DFT results

compound & system & method & remark & one third of the trace of the 17O hyperfine tensor A, atom with the most spin, charge state +2 [MHz] \\
\hline
an O vacancy with added F near the interface of amorphous La2O3 on amorphous SiO2 & 6.1 Å into the amorphous La2O3 from interface 1 & HSE06 & one site in one model; this method missed its lab check & -76.1 \\